{"compound": "InGa₄AlSb₆", "space_group": "Pm", "method": "MS2", "remark": "doubtful: it includes the strain energy of another functional's geometry", "energy of mixing from In5AlSb6 and Ga5AlSb6 in the Pm structure [meV/atom]": 10.76}